DFT results

According to r2SCAN, YRh4In (space group F-43m) (remark: metallic, and in good metals electrons carry most of the heat) has a ratio of bulk modulus to shear modulus of 2.88, a longitudinal sound velocity vL of 5.05 km s⁻¹, a transverse elastic wave velocity vt of 2.46 km s⁻¹, an average speed of sound of 2.76 km s⁻¹, a Debye temperature of 320 K and an amorphous limit of the lattice thermal conductivity of 0.84 W m-1 K-1.